First-principles data

transition-state theory on HSE06-D3(BJ)//r2SCAN+rVV10 with a ωB97M-V cluster correction predicts that the reaction N-H* + GaMe3 → N-GaMe2* + CH4 (first ligand exchange) on α-cristobalite SiO2(101) with 4.9 NH2 per nm² (1.63 nm² cell) (remark: r2SCAN+rVV10 missed its lab check on barriers; the surface is metastable, as it has a lower form) has a log10 of the rate of crossing the barrier in s⁻¹ (from the gas at 1 Torr, per free site, 200 °C) of -4.3, a log10 of the rate of crossing the barrier in s⁻¹ (from the gas at 1 Torr, per free site, 300 °C) of -3.5, a log10 of the rate of crossing the barrier in s⁻¹ (from the gas at 1 Torr, per free site, 400 °C) of -2.9, a log10 of the rate constant of crossing the barrier in s⁻¹ (from the adsorbed state, 100 °C) of -7.4, a log10 of the rate constant of crossing the barrier in s⁻¹ (from the adsorbed state, 200 °C) of -3.2 and a log10 of the rate constant of crossing the barrier in s⁻¹ (from the adsorbed state, 300 °C) of -0.4.